Bi2Rb3 (space group #15) by DFT (PBEsol) → average distance from the Rb site to the atoms in its nearest-neighbour shell 3.996 Å